| Formula | Space group | Functional | Elastic constant C33 [GPa] | Elastic constant C44 [GPa] | Elastic constant C66 [GPa] | measured |
|---|---|---|---|---|---|---|
| hcp hafnium | - | vdW-DF-cx | 208 | 52.2 | 57.8 | C33 = 203.5 GPa (hcp, single crystal, 73 K, contains 4.1 mass% Zr), C44 = 55.7 GPa, C66 = 57.2 GPa (hcp, single crystal, 73 K, contains 4.1 mass% Zr) |
| Ni2SiO4 | Fd-3m | r2SCANh | 386 | 111 | 111 | C44 = 106 GPa (spinel, single crystal, 298 K) |